DFT results

| compound | space group | functional | electric field gradient V_zz at Al [×10²¹ V/m²] | EFG asymmetry (Al) | magnitude of e²qQ/h at the Al site [MHz] | position of the highest-frequency peak in the aluminum NQR spectrum [MHz] | electric field gradient V_zz at Sn [×10²¹ V/m²] | EFG asymmetry (Sn) |
|---|---|---|---|---|---|---|---|---|
| Pd8Al2Sn | Immm | DFT (r2SCAN) | 0.79 | 0.93 | 2.81 | 0.753 | -3.80 | 0.10 |